Simulation summary

* Cu1 La4 (I4/m, #87): r²SCAN ΔHf -0.1 eV/atom
* Co1 Mg4 Y9 (P6_3/mmc, #194): r²SCAN ΔHf -0.1 eV/atom